DFT results

## NaMo3Se3 in P63/m, Li replacing Na, 1 in 4
PET-MAD-S 1.6 (machine-learned potential) results
substitution energy E_sub: 0.42 eV